DFT (r2SCAN) gives a neutral missing Pd atom (next to 2 Au, 8 Pd and 2 Sn) in AuPd₈Sn₂ (Immm, No. 71) (simulation box of 33 atoms) an average DOS within approximately ±0.4 eV of the Fermi level of 0.400 states/eV per atom.

PBEsol+DMFT gives CoO₆SeSr (P312, No. 149) a largest persistent d-electron local moment in the paramagnet of 0.978 Bohr magnetons and a largest instantaneous d-electron local moment of 1.538 Bohr magnetons.

PET-MAD-S 1.6 (machine-learned potential) gives the (100) surface of Cs2PbCl2At2 (I4/mmm) (5.7 Å film) a specific surface energy of 0.13 J/m².

HISS gives Al₄CoCu₄IrPt₂Zr₄ (I4̄2m, No. 121) an average DOS within approximately ±0.4 eV of the Fermi level of 0.404 states/eV per atom.

DFT (r2SCAN) predicts that Pd on the Pt site in Al₂IrMg₄Pt (P6̄m2, No. 187) (1 of 4 replaced) has a unit-cell parameter a of 4.347 Å, a c-axis length of 8.598 Å, an average of the 11 shortest interatomic distances from the doping site of 2.800 Å and a relative change in volume per atom of 0.202 %.

DFT (r2SCAN) gives the (100) surface of AgNiZn₄ (C2/m, No. 12) (12.9 Å thick) an average DOS within approximately ±0.2 eV of the Fermi level of 0.304 states/eV per atom.

DFT-PBEsol gives P on the O site (site 1 of 3) in CCs₂O₃ (P2₁/c, No. 14) (1 of 12 replaced) a net μ_spin per cell of 1 Bohr magnetons and a largest local spin magnetic moment μ_spin of 0.239 Bohr magnetons.

DFT-PBEsol predicts that Al₃AuNi₄ (P4/mmm, No. 123) has an average DOS within approximately ±0.4 eV of the Fermi level of 0.480 states/eV per atom.

DFT (LDA) predicts that As substituting for Sn in AuAgSn4 (C2/m) (1 in 16) (remark: doubtful: it includes the strain energy of another functional's geometry) has a substitution energy E_sub of 0.52 eV.

DFT (r2SCAN) gives Pb on the In site (site 1 of 2) in In₃O₂Y₉ (P3̄m1, No. 164) (1 of 6 replaced) an average DOS within approximately ±0.4 eV of the Fermi level of 0.807 states/eV per atom.

DFT (r2SCAN) gives O₈Ti₃V (Immm, No. 71) a largest local spin magnetic moment μ_spin of 0.972 Bohr magnetons and a mixing energy relative to VO₂ and TiO₂ in the Pnnm structure of 16.97 meV per atom.

DFT (r2SCAN) predicts that FHoO (R3̄m, No. 166) has a magnetization M of 1.33 μB per atom.